the gas-phase dissociative electron attachment e⁻ + H2NCH2CH2NH2 → NH2CHCH2NH2⁻ + H, parent molecule: ethylenediamine | CCSD(T)//ωB97X-D3(BJ) (remark: not checked against measurements) | thermochemical onset at 0 K: 3.95 eV
gas-phase dissociative electron attachment e⁻ + HfCl2(NEt2) → HfCl2 + NEt2⁻ | ωB97M-V//ωB97X-D3(BJ) (remark: not checked against measurements) | thermochemical onset at 0 K: 3.26 eV
gas-phase negative-ion formation process VS + e⁻ → S + V⁻ | CCSD(T)//ωB97X-D3(BJ) (remark: not checked against measurements; some of this molecule's thresholds have a large triples correction) | thermochemical onset at 0 K: 3.97 eV
the gas-phase dissociative ionization e⁻ + AsBr3 → AsBr2 + Br⁺ + 2 e⁻ | B2GP-PLYP-D3(BJ)//ωB97X-D3(BJ) (remark: not checked against measurements) | thermochemical onset at 0 K: 14.20 eV
gas-phase dissociative ionization e⁻ + ZnMe(Me-amd) → ZnMe + Me-amd⁺ (rearranged) + 2 e⁻, Me-amd: N,N'-dimethylacetamidinato | B2GP-PLYP-D3(BJ)//ωB97X-D3(BJ) (remark: not checked against measurements) | thermochemical onset at 0 K: 11.87 eV
Cl-loss channel forming OsOCl⁻ in DEA to gaseous OsOCl2 | r²SCAN-D4//ωB97X-D3(BJ) (remark: not checked against measurements) | thermochemical onset at 0 K: 1.60 eV
gas-phase electron-impact dissociative ionization Co(CO)3(NO) + e⁻ → NO⁺ + Co(CO)3 + 2e⁻ | ωB97M-V//ωB97X-D3(BJ) (remark: not checked against measurements; spin-contaminated) | thermochemical onset at 0 K: 10.92 eV
the gas-phase dissociative ionization e⁻ + SiH3(NC4H8) → SiH3 + NC4H8⁺ (rearranged) + 2 e⁻, ligand: pyrrolidino | ωB97M-V//ωB97X-D3(BJ) (remark: not checked against measurements) | thermochemical onset at 0 K: 8.99 eV
gas-phase dissociative electron attachment e⁻ + SnMe(OH)3 → SnMe(OH)2 + OH⁻ | PBE0-D3(BJ)//ωB97X-D3(BJ) (remark: not checked against measurements) | thermochemical onset at 0 K: 2.19 eV
gas-phase dissociative ionization e⁻ + InMe2(NH2) → InMe(NH2)⁺ + CH3 + 2 e⁻ | PBE0-D3(BJ)//ωB97X-D3(BJ) (remark: not checked against measurements) | thermochemical onset at 0 K: 8.84 eV
gas-phase dissociative electron attachment e⁻ + ZrCpCl3 → ZrCl3⁻ + Cp | r²SCAN-D4//ωB97X-D3(BJ) (remark: not checked against measurements; a ground state's spin is unsure) | thermochemical onset at 0 K: 2.75 eV
dissociative electron attachment to gas-phase AsH(vinyl) yielding C2H3⁻ and neutral AsH | B2GP-PLYP-D3(BJ)//ωB97X-D3(BJ) (remark: not checked against measurements) | thermochemical onset at 0 K: 2.38 eV
gas-phase dissociative electron attachment e⁻ + Htfac → CH3C(O)CHCCF3⁻ + OH, parent molecule: trifluoroacetylacetone (enol) | PBE0-D3(BJ)//ωB97X-D3(BJ) (remark: not checked against measurements) | thermochemical onset at 0 K: 2.64 eV
gas-phase dissociative ionization e⁻ + ZnEt(SMe) → ZnEt + SMe⁺ + 2 e⁻ | ωB97M-V//ωB97X-D3(BJ) (remark: not checked against measurements) | thermochemical onset at 0 K: 12.52 eV
gas-phase dissociative electron attachment e⁻ + GaMe3(NH3) → GaMe2(NH3) + CH3⁻ | PBE0-D3(BJ)//ωB97X-D3(BJ) (remark: not checked against measurements) | thermochemical onset at 0 K: 3.30 eV
gas-phase ion-pair formation e⁻ + SiH2(NsBu2) → SiH(NsBu2)⁺ + H⁻ + e⁻ | ωB97M-V//ωB97X-D3(BJ) (remark: not checked against measurements) | thermochemical onset at 0 K: 8.89 eV